First-principles data

When an O atom (bonded to 1 In and 2 Zn; 3.59 Å from the defect) at an O vacancy holding two H (charge 0; as two H on metals; the missing O was bonded to 3 Ga; nearest metals Ga at 1.6 Å, Ga at 2.1 Å, Ga at 2.8 Å, Ga at 2.9 Å and Zn at 3.3 Å) in amorphous InGaZnO4 (cooled at 3 K/ps) is calculated with r²SCAN (remark: such values missed their lab check; a learned potential made the glass; includes a lasting rearrangement of the glass), the ¹⁷O quadrupolar coupling constant C_Q is 4.08 MHz and the asymmetry parameter η of the electric field gradient tensor is 0.39.
We ran transition-state theory on ωB97M-V//r2SCAN+rVV10 on bis(2,4-dimethylpentadienyl)ruthenium adsorbed on a full inhibitor layer of (dimethylamino)trimethylsilane (bound by SiMe3(NMe2) + H* → SiC3H9* + C2H7N; 2.8 per nm²), less one molecule per cell, on amorphous SiO2 with 4.1 OH/nm² (in-plane cell area 1.45 nm², pressure of the gas 10 Pa) (remark: not checked against measurements; one patch of a glass that a learned potential made; the slab has a lower form; with estimated vibrations) and found that its log10 of the equilibrium site occupancy (fraction of sites) by the intact molecule at 250 °C, neglecting reactions is -7.7.